MoO(C6H6) adsorbed on Mo(110) | r²SCAN+rVV10//rev-vdW-DF2 (remark: the same calculation in rev-vdW-DF2 missed its lab check) | formation energy (reference phases: Mo(s), CH<sub>4</sub>(g), H<sub>2</sub>O(g), H<sub>2</sub>(g)): 3.85 eV
oxygen interstitial (O_i) in a-In-Ga-Zn-O with In:Ga:Zn = 3:1:1, at a site where it rests at charge 0 as a peroxide ion, with O bonded to Ga at 1.95 Å, Zn at 2.14 Å, In at 2.30 Å, and O bonded to Zn at 2.09 Å, In at 2.26 Å, In at 2.43 Å, Fermi level at the conduction band minimum, against ½O2 | HSE (remark: a learned potential made the glass; not checked against measurements, and a related check on crystals missed; a single hole may be bound too weakly; one site in one model; includes a lasting rearrangement of the glass) | E^f (q = -1): 0.62 eV
O interstitial in amorphous In-Ga-O (In:Ga = 1:2), E<sub>F</sub> = E<sub>c</sub>, μ = ½E(O<sub>2</sub>), O_a–O_b peroxo species when q = 0, r(O_a–Ga) = 1.91, 1.94 Å, r(O_b–Ga) = 1.99, 2.03 Å | HSE06 (relaxed in HSE06) (remark: a learned potential made the glass; not checked against measurements, and a related check on crystals missed; one site in one model) | E^f (q = 0): 1.05 eV | E^f (q = -1): 0.44 eV | E^f (q = -2): -1.05 eV
CHOH_ads on nickel (111) | RPBE//rev-vdW-DF2 (remark: the same calculation in rev-vdW-DF2 missed its lab check) | E<sub>form</sub> (ref. CH<sub>4</sub>(g), H<sub>2</sub>O(g), H<sub>2</sub>(g)): 2.18 eV